| compound | space group | case | theory | resistivity at 300 K [μΩ cm] | measured |
|---|---|---|---|---|---|
| LaRu2Ga3 | P6/mmm | - | r²SCAN | 52.0 | - |
| Mg-Pt-Pd-Au compound MgPtPdAu | Pmmm, #47 | - | GGA-PBEsol | 7.6 | - |
| Mo-W compound MoW<sub>2</sub> | Cmme, #67 | fixed TaW<sub>2</sub> cell | r²SCAN | 7.1 | - |
| α-Zr | P6<sub>3</sub>/mmc, #194 | shear strain of +3% between the [11-20] and [0001] directions | GGA-PBEsol | 50.8 | unstrained Zr (hcp, P63/mmc): resistivity = 40 μΩ cm (293 K) |